DFT results

When the phosphorus–phosphorus complex (P_Si–P_Si) in sinoite (Si2N2O) (q = +1, S = 1/2, approximately C1 symmetry) is calculated with HSE06 hybrid DFT (remark: this charge is never the stable one), the combined contribution of all nitrogen atoms to the net spin magnetisation is 0.29 electrons, the combined contribution of all oxygen atoms to the net spin magnetisation is 0.19 electrons, the combined contribution of all phosphorus atoms to the net spin magnetisation is 0.48 electrons and the combined contribution of all silicon atoms to the net spin magnetisation is 0.03 electrons.